formula & case & functional & remark & out-of-plane electric field in the film (negative when opposite to the polarization) [MV/cm] \\
\hline
orthorhombic (Pca2_1) Hf0.5Zr0.5O2(001) ferroelectric capacitor with Ni(110) electrodes at zero bias & 8 cation layers thick, ordered alloy, fcc Ni strained to match the film, abrupt interfaces, single domain, polarization relative to cubic fluorite & r²SCAN+rVV10 & not checked against measurements & 5.4 \\
short-circuited Pt(111)/wurtzite Al0.67Sc0.33N(0001)/Pt(111) capacitor & film 8 cation layers thick, zigzag-chain ordering of the rarer cation, fcc Pt coherently strained to the film, abrupt monodomain model, top electrode's interface-facing metal layer fully substituted by W, P pointing toward the bottom interface & TASK on r²SCAN+rVV10 geometries & not checked against measurements & 10.1 \\
tetragonal (P4mm) PbZr0.5Ti0.5O3(001) sandwiched between short-circuited Pd(001) electrodes & 17-cation-layer film ending in PbO, ordered cation arrangement, fcc Pd coherently strained to the film, monodomain & LDA on r²SCAN+rVV10 geometries & not checked against measurements; an interface reacted & 0.6 \\
short-circuited V(110)/wurtzite Al0.75Sc0.25N(0001)/V(110) capacitor & 8 cation layers, ordered zigzag-chain alloy, bcc V electrodes lattice-matched to the film, monodomain & RPBE on r²SCAN+rVV10 geometries & not checked against measurements; the electrode is strained by up to 5.3%; an interface reacted & 3.1 \\
short-circuited Mo(110)/wurtzite ZnO(0001)/Mo(110) capacitor & 8-cation-layer film, bcc Mo coherently strained to the film, monodomain & PBEsol on r²SCAN+rVV10 geometries & not checked against measurements; an interface reacted; carriers spilled into the film in r2SCAN+rVV10, so barriers and fields reflect a pinned band edge, not the interface & 0.2 \\
Pca2_1 Hf0.5Zr0.5O2(001) ferroelectric capacitor with RuAl(110) top and bottom electrodes in short circuit & 8 cation planes, ordered alloy, strained CsCl-type RuAl (film lattice), abrupt monodomain, P vs cubic fluorite, +1/2 N per outermost cation at the top interface, P away from the top interface & PBEsol on r²SCAN+rVV10 geometries & not checked against measurements & -0.4 \\
tetragonal (P4mm) KNbO3(001) sandwiched between short-circuited Rh(001) electrodes & NbO2-terminated bottom, KO-terminated top, 16 cation monolayers, fcc Rh electrodes strained to match the film, abrupt single-domain supercell, polarization pointing toward the top electrode & r²SCAN+rVV10 & not checked against measurements; sensitive to the k-mesh; a band edge is near the Fermi level in r2SCAN+rVV10, so carriers may spill into the film & -0.4 \\
orthorhombic (Pca2_1) HfO2(001) ferroelectric capacitor with Nb(110) electrodes at zero bias & monodomain film of 8 cation layers, body-centered cubic niobium strained to match it, abrupt interfaces, cubic fluorite as the nonpolar reference & r²SCAN+rVV10 & not checked against measurements & 2.7 \\
short-circuited MoN/wz-Al0.86B0.14N/MoN heterostructure (Mo-terminated electrodes, all layers (0001)-oriented) & N = 8 cation planes, zigzag-chain ordering of the minority cation, MoN (NiAs type) strained to the film, monodomain & r²SCAN+rVV10 & not checked against measurements; the electrode is strained by up to 6.4%; an interface reacted & 1.1 \\
a shorted capacitor of tetragonal (P4mm) PbTiO3 (001) on SrO-ended SrRuO3(001) and under Pd(001) & 17 cation planes thick, ending in TiO2, cubic perovskite SrRuO3 and fcc Pd strained to fit the film, abrupt single-domain model, polarized away from the top interface & LDA on r²SCAN+rVV10 geometries & not checked against measurements; carriers spilled into the film in r2SCAN+rVV10, so barriers and fields reflect a pinned band edge, not the interface & -3.3 \\
metal-ferroelectric-metal stack of (001)-oriented Pca2_1 ZrO2 and Si-terminated CoSi2(001) at zero bias & single-domain film of 8 cation layers, abrupt interfaces, fluorite CoSi2 coherently strained to the film, cubic fluorite as the polarization reference & PBEsol on r²SCAN+rVV10 geometries & not checked against measurements & 0.4 \\
a shorted capacitor of polar (Pca21) Hf0.5Zr0.5O2 (001) between Si-ended CoSi2(001) electrodes & 8 cation planes thick, ordered alloy, fluorite-type CoSi2 strained to fit the film, abrupt single-domain model, polarization counted from cubic fluorite, with 1/2 F added for each outermost cation at its top interface, polarized away from the top interface & PBEsol on r²SCAN+rVV10 geometries & not checked against measurements; the electrode is strained by up to 5.1%; an electrode reconstructed & 0.3 \\
orthorhombic (Pca2_1) ZrO2(001) ferroelectric capacitor with Mo(110) electrodes at zero bias & 8 cation planes thick, bcc Mo strained to fit the film, abrupt single-domain model, polarization counted from cubic fluorite, with 1 O removed for each outermost cation at its top interface, polarized away from the top interface & r²SCAN+rVV10 & not checked against measurements & 1.1 \\
shorted capacitor of wurtzite Al0.67Sc0.33N (0001) on Mo(110) and under Ti-ended TiN(111) & 8 cation planes thick, ordered alloy with zigzag chains of the rarer cation, bcc Mo and rock-salt TiN strained to fit the film, abrupt single-domain model, polarized away from the top interface & RPBE on r²SCAN+rVV10 geometries & not checked against measurements; the top electrode is strained by up to 5.6% & 4.1 \\
ferroelectric orthorhombic (Pca2_1) Hf0.5Zr0.5O2(111) sandwiched between short-circuited Pt(111) electrodes & 6 cation planes thick, ordered alloy, fcc Pt strained to fit the film, abrupt single-domain model, polarization counted from cubic fluorite, with Ta in place of all the outermost cations and 1/2 O added for each outermost cation at its top interface, polarized toward the top interface & PBEsol on r²SCAN+rVV10 geometries & not checked against measurements; an electrode reconstructed & -1.4 \\
short-circuited Mo(110)/wurtzite Al0.67Sc0.33N(0001)/Mo(110) capacitor & 8 cation planes thick, ordered alloy with zigzag chains of the rarer cation, bcc Mo strained to fit the film, abrupt single-domain model, with Al in place of the metal of the electrode's first plane at its top interface, polarized away from the top interface & RPBE on r²SCAN+rVV10 geometries & not checked against measurements; an electrode reconstructed & 4.0 \\
a shorted capacitor of polar (Pca21) Hf0.5Zr0.5O2 (111) between Ir(111) electrodes & 6 cation planes thick, ordered alloy, fcc Ir strained to fit the film, abrupt single-domain model, polarization counted from cubic fluorite, with 1 O removed for each outermost cation at its top interface, polarized away from the top interface & PBEsol on r²SCAN+rVV10 geometries & not checked against measurements & 3.4 \\
orthorhombic (Pca2_1) Hf0.5Zr0.5O2(001) ferroelectric capacitor with Mo(110) electrodes at zero bias & 8 cation planes thick, ordered alloy, bcc Mo strained to fit the film, abrupt single-domain model, polarization counted from cubic fluorite, with 1/2 O removed and 1/2 N added for each outermost cation at its top interface, polarized away from the top interface & r²SCAN+rVV10 & not checked against measurements & 0.5 \\
short-circuited capacitor of tetragonal P4mm KNbO3(001) with Ir-terminated IrAl(001) electrodes & 16 cation planes thick, ending in NbO2 below and KO above, CsCl-type IrAl strained to fit the film, abrupt single-domain model, polarized toward the top interface, reached by spontaneous reversal from the opposite polarity & RPBE on r²SCAN+rVV10 geometries & not checked against measurements; the electrode is strained by up to 6.1%; sensitive to the k-mesh; carriers spilled into the film in r2SCAN+rVV10, so barriers and fields reflect a pinned band edge, not the interface & -1.2 \\
shorted capacitor of polar (Pca21) ZrO2 (001) on Ti-ended TiN(111) and under Mo(110) & 8 cation planes thick, rock-salt TiN and bcc Mo strained to fit the film, abrupt single-domain model, polarization counted from cubic fluorite, polarized toward the top interface & RPBE on r²SCAN+rVV10 geometries & not checked against measurements & 3.3 \\
wurtzite-type Zn0.67Mg0.33O(0001) capacitor with C-terminated TaC(111) electrodes at zero bias & 8-cation-plane alloy slab with ordered zigzag chains of the minor cation, TaC in the NaCl structure epitaxially strained to the slab, atomically abrupt contacts, no domain walls & PBEsol on r²SCAN+rVV10 geometries & not checked against measurements; a band edge is near the Fermi level in r2SCAN+rVV10, so carriers may spill into the film & 9.3 \\
a shorted capacitor of polar (Pca21) Hf0.5Zr0.5O2 (111) between Ru(0001) electrodes & 6 cation planes thick, ordered alloy, hcp Ru strained to fit the film, abrupt single-domain model, polarization counted from cubic fluorite, with Zr in place of all the outermost cations at its top interface, polarized away from the top interface & TASK on r²SCAN+rVV10 geometries & not checked against measurements & 1.5 \\
polar Pca2_1 Hf0.5Zr0.5O2(001) slab between the Ti faces of two TiN(111) electrodes shorted together & 8 cation monolayers, chemically ordered, rocksalt TiN epitaxially strained to the ferroelectric, atomically sharp interfaces, monodomain, P referenced to the Fm-3m fluorite phase & RPBE on r²SCAN+rVV10 geometries & not checked against measurements; the film became distorted at an interface & -2.9 \\
ferroelectric orthorhombic (Pca2_1) Hf0.5Zr0.5O2(111) sandwiched between short-circuited Rh(111) electrodes & 6 cation planes thick, ordered alloy, fcc Rh strained to fit the film, abrupt single-domain model, polarization counted from cubic fluorite, with 1/2 O removed for each outermost cation at its top interface, polarized away from the top interface & r²SCAN+rVV10 & not checked against measurements & 2.4 \\
a shorted capacitor of polar (Pca21) HfO2 (111) between Ru(0001) electrodes & 6 cation planes thick, hcp Ru strained to fit the film, abrupt single-domain model, polarization counted from cubic fluorite, with 1/2 O added for each outermost cation at its top interface, polarized away from the top interface & TASK on r²SCAN+rVV10 geometries & not checked against measurements & -2.7 \\
polar Pca2_1 HfO2(001) slab between the Ti faces of two TiN(111) electrodes shorted together & 8 cation planes thick, rock-salt TiN strained to fit the film, abrupt single-domain model, polarization counted from cubic fluorite, with 1/2 O added for each outermost cation at its top interface, polarized away from the top interface & LDA on r²SCAN+rVV10 geometries & not checked against measurements & 1.8 \\
wurtzite Al0.75Y0.25N(0001) capacitor with Co(0001) electrodes under short-circuit boundary conditions & 8 cation planes across the film, ordered cation sublattice with zigzag chains of the minority species, film's in-plane lattice imposed on hcp Co, abrupt interfaces and a single domain assumed & LDA on r²SCAN+rVV10 geometries & not checked against measurements & 1.3 \\
polar Pca2_1 Hf0.5Zr0.5O2(001) slab between the Ta faces of two TaN(111) electrodes shorted together & ordered-alloy film of 8 cation layers, rocksalt TaN strained to the film lattice, monodomain with sharp interfaces, P relative to cubic fluorite, 1/2 O added per outermost cation at the top interface, P directed away from the top electrode & TASK on r²SCAN+rVV10 geometries & not checked against measurements; an electrode reconstructed & 6.8 \\
a shorted capacitor of tetragonal (P4mm) PbZr0.5Ti0.5O3 (001) between Ru(0001) electrodes & 11 cation planes thick, ending in PbO, ordered alloy, hcp Ru strained to fit the film, single domain & LDA on r²SCAN+rVV10 geometries & not checked against measurements; an interface reacted & 2.6 \\
wurtzite Al0.67Sc0.33N(0001) grown on Mo(110) and capped with W(110), under short-circuit conditions & 8 cation planes thick, ordered alloy with zigzag chains of the rarer cation, bcc Mo and bcc W strained to fit the film, abrupt single-domain model, polarized away from the top interface & r²SCAN+rVV10 & not checked against measurements & 2.6 \\
a shorted capacitor of polar (Pca21) HfO2 (001) between Mo(110) electrodes & 8 cation planes thick, bcc Mo strained to fit the film, abrupt single-domain model, polarization counted from cubic fluorite, with 1 O added for each outermost cation at its top interface, polarized away from the top interface & r²SCAN+rVV10 & not checked against measurements & -0.1 \\
tetragonal P4mm PbTiO3 (001) grown on a SrO-terminated SrRuO3(001) bottom electrode and capped with a Pt(001) top electrode, in short circuit & N = 17 cation planes, TiO2 termination, cubic-perovskite SrRuO3 and fcc Pt strained into registry with the film, abrupt monodomain model, down-polarized & LDA on r²SCAN+rVV10 geometries & not checked against measurements; carriers spilled into the film in r2SCAN+rVV10, so barriers and fields reflect a pinned band edge, not the interface & -2.6 \\